Simulation summary

With HSE, we obtain for an O vacancy near the interface of amorphous Al$_{2}$O$_{3}$ on bixbyite In$_{2}$O$_{3}$(001) (2.4 Å into the bixbyite In2O3 from interface 1, at a site bonded to 4 In) (remark: one site in one model; one charge is only metastable; this method missed its lab check; includes rebonding) a vertical level above valence band of bixbyite In2O3 (charge +1 to 0) of 3.20 eV, an energy gained by relaxing the defect in charge state 0 from the geometry of charge state +1 of 0.52 eV, a vertical level above valence band of bixbyite In2O3 (charge 0 to +1) of 1.19 eV, an energy gained by relaxing the defect in charge state +1 from the geometry of charge state 0 of 1.49 eV and a total mass-weighted displacement, +1/0 of 8.7 amu^½ Å.